Within LAK on r2SCAN geometries, a Zn atom (bonded to 4 O at 1.92 to 2.10 Å) in InGaZnO4 (amorphous) (pristine, quenched model 8) (remark: such values missed their lab check; a learned potential made the glass) is found to have a ⁶⁷Zn quadrupole coupling C_Q (eQV_zz/h) of 28.5 MHz.

A Zn atom (bonded to 4 O; to 5 O without the defect; 3.95 Å from the defect) at an O vacancy (charge +2; the missing O was bonded to 2 In and 2 Zn; nearest metals In at 1.8 Å, Zn at 2.2 Å, Zn at 2.5 Å, In at 2.9 Å and Zn at 3.2 Å) in non-crystalline In-Zn oxide of metal composition In:Zn = 1:5 was studied in r²SCAN (remark: such values missed their lab check; a learned potential made the glass), where its ⁶⁷Zn quadrupole coupling C_Q (eQV_zz/h) equals 22.7 MHz and its asymmetry parameter of the nuclear quadrupole interaction equals 0.77.